Calculated properties

Crystal & Symmetry & System & Functional & Remark & Result \\
\hline
MgCuZn$_{4}$O$_{6}$ & P3m1, trigonal & - & DFT-PBEsol & doubtful: it includes the strain energy of another functional's geometry & formation energy -1.5 eV/atom \\
KLaZrTiO6 & P2/m & - & DFT-PBE & - & lattice constant a 5.618 Å; lattice constant b 4.066 Å; lattice constant c 5.809 Å; density 5.170 g/cm³; mean distance to the nearest neighbour 2.135 Å; β of the conventional cell 90.40 ° \\
TiMoNi$_{2}$Si$_{2}$ & Pmc2$_{1}$, orthorhombic & - & SevenNet-0 (machine-learned potential) & without LO-TO splitting & highest zone-center phonon 372 cm-1 \\
WMo7N8 & P-6m2 & -3% uniaxial strain along [1-100] & MACE-MPA-0 (machine-learned potential) & - & energy relative to the unstrained cell 15.78 meV/atom; uniaxial stress, positive in tension -17.12 GPa \\